Calculated properties

Calculations on SnHfSiO<sub>6</sub> (P2, no. 3) with MACE-MPA-0 (machine-learned potential) (remark: doubtful: the cell and its end members may not have kept one structure) yield a ΔE<sub>mix</sub> vs. C222 SnSi<sub>2</sub>O<sub>6</sub> and C222 SnHf<sub>2</sub>O<sub>6</sub> of 12.56 meV per atom.